First-principles data

| Crystal | Space group | Case | Method | Remark | Result |
|---|---|---|---|---|---|
| orthorhombic PtZr | Cmcm | - | r2SCAN | - | magnetic moment per atom 0.00 μB per atom |
| cubic ScTe2 | Pa-3 | - | r2SCAN+rVV10 | the magnetic order is undecided | maximum atomic magnetic moment μ_max 0.12 μ_B; magnetic polarization J 0.07 T; absolute spin polarisation at the Fermi level 39 %; energetic preference for ferromagnetism over the lowest-lying alternative ordering 3 meV per magnetic atom |
| trigonal Nb3Y6C8 | P-31m | H(i) | r2SCAN | - | interstitial hydrogen binding energy 1.40 eV; volume change on inserting one H atom -1.4 Å^3; net spin moment change of the simulation cell after inserting one hydrogen atom -0.85 μ_B |
| Al3HS4 | C2 | - | r2SCAN | - | shear modulus μ 15 GPa; E 40 GPa |